DFT results

At the TASK level, Rb₂SeI₆ (Fm3̄m) (remark: doubtful) shows a harmonic average of the effective mass of holes over crystal directions of 0.961 mₑ.
According to BEEF-vdW, Li₂ZnGeS₄ (Aem2) (remark: doubtful) has a harmonic average of the effective mass of holes over crystal directions of 0.728 mₑ.